the transition state of the gas-phase protolysis Rh(cod)Cp + HCl → Rh(cod)Cl + CpH (singlet path; cod: 1,5-cyclooctadiene) was studied in ωB97X-D3(BJ), where its Rh-C distance (breaking bond) equals 2.23 Å, its Rh-C Mayer bond order (breaking bond) equals 1.82, its H-Cl distance (breaking bond) equals 1.89 Å, its H-Cl Mayer bond order (breaking bond) equals 0.30, its Rh-Cl distance (forming bond) equals 3.52 Å and its Rh-Cl Mayer bond order (forming bond) equals 0.15. Within ωB97X-D3(BJ), the product complex of the gas-phase protolysis Rh(C2H4)2Cp + HI → Rh(C2H4)2I + CpH (singlet) is found to have a Rh-C distance (bond that the reaction breaks) of 2.14 Å, a Rh-C Mayer bond order (bond that the reaction breaks) of 2.40, a H-I distance (bond that the reaction breaks) of 2.77 Å, a H-I Mayer bond order (bond that the reaction breaks) of 0.00, a Rh-I distance (bond that the reaction forms) of 2.71 Å and a Rh-I Mayer bond order (bond that the reaction forms) of 0.79.